Calculated properties

- Tl3VS4 (I-43m, #217): HSE06, corrected for spin-orbit coupling energy of formation -0.61 eV/atom